DFT results

Q: What does DFT-r2SCAN give for a neutral O monovacancy (V_O) in YBiO3 (Pnma, orthorhombic) (O-rich chemical potential, lattice site 4c, frac. coords. [0.45, 0.25, 0.65])?
A: The formation energy E_f is 4.48 eV.

Task: estimate the r²SCAN with HSE06 band edges result for Ca on Cs's site in CsNO2 (P3121) (in equilibrium with the phases into which the crystal would decompose).
Answer: defect formation energy at the valence band maximum (q = +1) 0.27 eV, defect formation energy at the valence band maximum (q = 0) 3.25 eV and defect formation energy at the valence band maximum (q = -1) 7.31 eV

Task: estimate the r²SCAN with HSE06 band edges result for a Cl dopant on an O site (Cl_O) in Mg2(SeO3)F2 (Pnma, orthorhombic) (4c site at fractional coordinates (0.16, 0.25, 0.1), growth optimized for forming this defect).
Answer: defect formation energy at the valence band maximum (q = +1) -0.95 eV, defect formation energy at the valence band maximum (q = 0) 2.12 eV and defect formation energy at the valence band maximum (q = -1) 6.45 eV

Q: What does DFT-r2SCAN give for the (100) surface of EuPt2 (Fd-3m) (ending in half a plane of Pt over Eu)?
A: The γ_surf is 1.41 J m-2.

Task: estimate the r²SCAN with HSE06 band edges result for a Mg dopant on a La site (Mg_La) in Ba2LaTaO6 (C2/m, monoclinic).
Answer: (0/1-) charge transition level above the VBM 1.14 eV and (0/1-) charge transition level below the CBM 3.96 eV

Task: estimate the DFT-HSE06 result for the columbite-type NiNb2O6(0 1 0) surface (terminated by 6 O, with Ni beneath, from the bulk band edges).
Answer: ionization potential (IP) 8.92 eV

Task: estimate the DFT-r2SCAN result for the Pd5CdP(1 0 1) surface (P4/mmm, tetragonal) (terminated by half a layer of Pd, with Pd and Pd beneath).
Answer: mean in-plane tensile surface stress 1.3 N/m

Task: estimate the r²SCAN+rVV10 result for a neutral H monovacancy (V_H) in C7H8O2S (P21/c, monoclinic) (Wyckoff 4e, x = 0.14, y = 0.16, z = 0.13, hydrogen-rich growth conditions).
Answer: unrelaxed defect formation energy 2.59 eV and change in net magnetisation 1 μ_B

Task: estimate the r²SCAN with HSE06 band edges result for a K dopant on a Ba site (K_Ba) in BaAg2PdF6 (C2/m, monoclinic).
Answer: no. of unpaired electrons for defect charge 0 1 and no. of unpaired electrons for defect charge -1 0.00

Q: What does RPA+ on HSE06's orbitals give for diffusion of the Sc_Mg-V_Mg complex in MgO (1- charge state) (remark: this method missed its lab check)?
A: The migration barrier in all three dimensions is 3.02 eV.

Task: estimate the r²SCAN+rVV10 with HSE06 band edges result for a H interstitial (H_i) in β-GeS2 (growth conditions most conducive to defect formation).
Answer: defect formation energy at the valence band maximum (q = +1) -0.38 eV, defect formation energy at the valence band maximum (q = 0) 1.97 eV and defect formation energy at the valence band maximum (q = -1) 3.96 eV

Q: What does DFT-HSE06 give for a Nd dopant on a Mo site (Nd_Mo) in MoS2 (P63/mmc, hexagonal) (remark: further charges may be stable; The perfect crystal gains by a distortion that a defect or a carrier set off in another calculation, so it is probably unstable at 0 K, and these numbers are for the undistorted form; 4f levels left out)?
A: The (0/1-) charge transition level above the VBM is 0.55 eV and the (0/1-) charge transition level below the CBM is 1.19 eV.

Task: estimate the DFT-HSE06 result for the complex formed by a N dopant on an O site and a La dopant on a Zr site (N_O–La_Zr) in zircon (ZrSiO4) (remark: another spin is within 0.1 eV).
Answer: spin magnetic moment in the 0 charge state 2 μ_B

Task: estimate the DFT-HSE06 result for the (011) surface of CsErSiS4 (P212121) (ending in S (out of 3 S) over half a plane of Er, S, Si, 2 S (out of 3 S) and Cs, from the bulk band edges) (remark: 4f levels left out).
Answer: ionization potential (IP) 6.43 eV

Task: estimate the DFT-r2SCAN result for the (011) surface of Y2Ru2In (Immm) (ending in YRu over YRu).
Answer: work function φ 3.38 eV

Task: estimate the DFT-HSE06 result for a Li dopant on a Mg site (Li_Mg) in MgZn2N2 (P-3m1, trigonal).
Answer: (0/1-) charge transition level above the VBM 0.01 eV and (0/1-) charge transition level below the CBM 1.44 eV